Calculated properties

Q: What does r²SCAN + T-matrix give for Sb on C's site in 4H-SiC (P63mc) (4H polytype, hexagonal (h) C site, neutral, 1 unpaired electron) (remark: not checked against measurements; leaves out scattering by the defect's spin or reorientation)?
A: The ν_res, lowest resonant scattering frequency of phonons, sharp or broad, from phase shifts is 3.9 THz.